Formula	Space group	Theory	max. atomic moment [μB]	Saturation magnetisation μ_0M_s [T]	Magnitude of the spin polarization at the Fermi level [%]	Energy advantage of parallel spin alignment over the best alternative arrangement [meV per magnetic atom]
cubic EuCd	#221	r²SCAN	6.97	0.00	0.00	-56